Computed values

* Si(110), with one H on each top Si atom, then modified (added H: 9.6 per nm²), recoil ejection of SiH3 from the surface, kick along the outward normal to the group SiH3 as a whole, which has 1 Si-Si bond to the surface and whose Si lies 2.44 Å below the highest atom, 1.25 nm² cell at 0 K, one trajectory after a recoil of 8.292 eV: r2SCAN molecular dynamics largest force drawing SiH3 back toward the surface 1.58 eV/Å, increase in SiH3 height at maximum force F_max 4.61 Å, off-normal angle of the SiH3 trajectory as it gets clear of the surface 33 degrees, tangential translational energy of the SiH3 fragment as it breaks free of the surface 0.77 eV, internal kinetic energy E_kin,int of SiH3 on clearing the surface 0.05 eV, kinetic energy of the substrate when the SiH3 group clears the surface 2.09 eV